Computed values

Formula & Case & Functional & Remark & Result \\
\hline
Ru(0001), with a quarter layer of O in hcp hollows (2×2) & Co atom (bonded to 10 C) of intact adsorbed CoCp2, coverage 0.99 per nm² & r2SCAN+rVV10 & - & smallest bonded Co–C distance 2.02 Å; longest Co–C bond 2.13 Å; height above the topmost non-hydrogen atom of the adsorbate-free surface 3.0 Å \\
a-SiO$_{2}$ functionalized with OH at 4.1 groups/nm² & Co atom (in a molecule with no bond to the surface; bonded to 7 C) of intact adsorbed CoCp(CO)2, adsorption density 0.69 nm⁻² & r2SCAN+rVV10 & one small patch, and a learned potential made the glass; the surface is metastable, as it has a lower form & smallest bonded Co–C distance 1.71 Å; longest Co–C bond 2.10 Å; height above the topmost non-hydrogen atom of the adsorbate-free surface 0.5 Å \\
bare RuAl(110) & Co atom (bonded to 6 C, and to 2 Al and 2 Ru of the surface) of intact adsorbed CoCp2, coverage 1.00 per nm² & r2SCAN+rVV10 & partly dissociated, with a bond stretched by over 18%; at best metastable, as a reacted form is lower & smallest bonded Co–C distance 1.97 Å; longest Co–C bond 2.16 Å; r(Co_ads–Al_surf) 2.60 Å; shortest adsorbate–surface Co–Ru distance 2.86 Å; d$_{max}$(Co–Ru) to the surface 2.87 Å; height above the topmost non-hydrogen atom of the adsorbate-free surface 2.2 Å \\